{"compound": "Zr7In", "space_group": "Fm-3m", "method": "PET-MAD-S 1.6 (machine-learned potential)", "lowest optical phonon at the zone centre (negative if imaginary) [cm⁻¹]": 64.31}